{"formula": "trigonal Cd₂SSe", "sg": "P3m1", "xc": "Stillinger-Weber (force field)", "volume [Å³ per atom]": 26.2}
{"formula": "SrPtSb-type BaPtAs", "xc": "r2SCAN", "volume [Å³ per atom]": 26.1}